Calculated properties

[HSE06 on r2SCAN geometries] amorphous form of InGaZnO4, O atom (bonded to 2 Ga and 1 Zn; to 1 In, 2 Ga and 2 Zn without the defect; 2.43 Å from the defect) at an O vacancy (charge 0; the missing O was bonded to 1 In and 3 Ga; nearest metals Ga at 1.8 Å, Ga at 2.3 Å, Ga at 2.3 Å, In at 2.4 Å and Ga at 3.6 Å) (remark: such values missed their lab check; a learned potential made the glass; it may ionize in a larger cell): C_Q(¹⁷O) = 4.09 MHz